DFT results

When one Ar atom on freestanding graphene bearing a divacancy whose 4 pore-rim carbon atoms have been exchanged for O (transition-state structure for through-plane transport) is calculated with r²SCAN+rVV10, the mean in-plane outward displacement of the nearest C atoms from the guest (pore widening) is 0.05 Å.